First-principles data

formula	case	method	remark	result
O on S's site beside a vacancy of S in the same plane in free-standing monolayer 2H-MoS2	-	DFT-HSE06	may be a broken-symmetry spin state; such sites, shapes and spins missed their lab check	N_↑ − N_↓ (q = -1) 1 μ_B
Se on Zr's site in free-standing monolayer 1T-ZrSe2	-	DFT-HSE06	such sites, shapes and spins missed their lab check	N_↑ − N_↓ (q = +2) 0.0 μ_B; N_↑ − N_↓ (q = 0) 0.0 μ_B; N_↑ − N_↓ (q = -1) 1 μ_B; N_↑ − N_↓ (q = -2) 0.0 μ_B
vacant O site near the boundary between non-crystalline HfO2 and non-crystalline InGa3Zn2O8	0.9 Å into the amorphous HfO2 from interface 2, at a site bonded to 2 Hf + 1 Zn	DFT-HSE06	one site in one model	integrated spin density in charge state 0 0.00 μ_B; d_min(Zn-Hf) across the vacancy, q = 0 2.94 Å
H_i near the o-Hf0.5Zr0.5O2(100)/a-SiO2 interface	2.8 Å into the amorphous SiO2 from interface 2, bonded to 1 O at charge +1, bonded to 1 Si + 1 Zr at charge -1	DFT-HSE06	one site in one model	integrated spin density in charge state 0 1 μ_B; IAO-based partial atomic charge on H at total charge 0 0.01 e; largest Hirshfeld atomic magnetic moment, on H, in charge state 0 0.90 μ_B
Co_Pt defect in a free-standing 1T-PtS2 monolayer	-	DFT-HSE06	such sites, shapes and spins missed their lab check	N_↑ − N_↓ (q = -1) 0.0 μ_B; shortest Co–S bond length, charge state -1 2.29 Å; Bader charge of the Co atom in charge state -1 0.84 e
an O vacancy near the interface of HfO2/SiO2 on Si(001)	0.9 Å into the amorphous SiO2 from interface 4, the lower (001) face of Si against SiO2, at a site bonded to 2 Si	DFT-HSE06	one site in one model	integrated spin density in charge state +2 0.00 μ_B; smallest Si-Si interatomic distance across the vacant site (charge state +2) 4.62 Å
a Ga dangling bond (backed by three N) near the interface of SiO2 on the polar faces of GaN	0.6 Å into the GaN from interface 1, the Ga face, (0001), of GaN against SiO2	DFT-HSE06	one site in one model	integrated spin density in charge state -1 0.00 μ_B; shortest bond length of the Ga atom, to N, charge state -1 2.124 Å; IAO-based partial atomic charge on Ga at total charge -1 0.32 e
Ge dangling bond (backed by three Ge) with added H near the interface of nitrided GeO2 on Ge(001)	0.9 Å into the Ge from interface 1	DFT-HSE06	one site in one model	integrated spin density in charge state 0 0.00 μ_B
F adatom on free-standing monolayer black phosphorus	-	DFT-HSE06	such sites, shapes and spins missed their lab check	N_↑ − N_↓ (q = +1) 0.0 μ_B; shortest F–P bond length, charge state +1 1.57 Å; vertical height of F above the outermost atomic layer of the monolayer, charge state +1 1.15 Å; Bader charge of the F atom in charge state +1 -0.83 e; N_↑ − N_↓ (q = 0) 1 μ_B; shortest F–P bond length, charge state 0 1.64 Å
one N atom on pristine 2D SiO2 (freestanding hexagonal bilayer)	at its deepest site	rev-vdW-DF2 on r2SCAN+rVV10 geometries	a lower state that displaces an atom of the sheet isn't counted	magnetic moment from the integrated net spin density 3 μ_B
near-interfacial O_i defect in an a-Al2O3/a-InGa3Zn2O8 stack	0.9 Å into the amorphous InGa3Zn2O8 from interface 2, bonded to 1 Al + 1 In + 1 O at charge +2, bonded to 1 Ga + 1 In + 1 Zn at charge -2	DFT-HSE06	one site in one model; the defect moves or rebonds away from this site; its depth differs with its charge	integrated spin density in charge state -2 0.00 μ_B; shortest bond length of the O atom, to Ga, charge state -2 1.805 Å; IAO-based partial atomic charge on O at total charge -2 -0.92 e
neighbouring upper- and lower-sublayer S vacancies in free-standing monolayer 1T-ZrS2	-	DFT-HSE06	the same atoms are lower as another defect; the spin is unsure; a carrier spreads over the cell; such sites, shapes and spins missed their lab check	N_↑ − N_↓ (q = +2) 2 μ_B; N_↑ − N_↓ (q = +1) 3 μ_B; N_↑ − N_↓ (q = 0) 4 μ_B
oxygen vacancy with incorporated hydrogen near the interface between amorphous SiO2 and the amorphous InGaZnO4 beneath it	2.2 Å into the amorphous InGaZnO4 from interface 1	DFT-HSE06	one site in one model; the passivant doesn't stay bonded at the defect	integrated spin density in charge state +1 0.00 μ_B; shortest bond length of the H atom, to O, charge state +1 0.972 Å; IAO-based partial atomic charge on H at total charge +1 0.37 e
C interstitial near SiO2 on polar-face 4H-SiC	2.1 Å into the amorphous SiO2 from interface 1, the Si face, (0001), of 4H-SiC against SiO2, bonded to 1 O at charge +2, bonded to 1 H + 1 O + 1 Si at charge -1	DFT-HSE06	one site in one model; the defect moves or rebonds away from this site; its depth differs with its charge	integrated spin density in charge state +2 0.00 μ_B; shortest bond length of the C atom, to O, charge state +2 1.122 Å; IAO-based partial atomic charge on C at total charge +2 0.21 e
Nb atom occupying the B lattice site of a freestanding h-BN single layer	-	DFT-HSE06	such sites, shapes and spins missed their lab check	N_↑ − N_↓ (q = 0) 2 μ_B; shortest Nb–N bond length, charge state 0 1.96 Å; Bader charge of the Nb atom in charge state 0 1.62 e; N_↑ − N_↓ (q = -1) 3 μ_B; shortest Nb–N bond length, charge state -1 2.03 Å; Bader charge of the Nb atom in charge state -1 1.09 e
V_O–F complex near the Si(001)/Si4O5N2 interface	0.3 Å into the amorphous Si4O5N2 from interface 1	DFT-HSE06	one site in one model	integrated spin density in charge state -1 0.00 μ_B; shortest bond length of the F atom, to Si, charge state -1 1.585 Å; IAO-based partial atomic charge on F at total charge -1 -0.55 e